DFT results

| compound | symmetry | functional | Rb-projected ⟨ω_ph⟩ [cm⁻¹] | O-projected ⟨ω_ph⟩ [cm⁻¹] |
|---|---|---|---|---|
| monoclinic RbO3 | P2_1/c | DFT (r2SCAN) | 77 | 373 |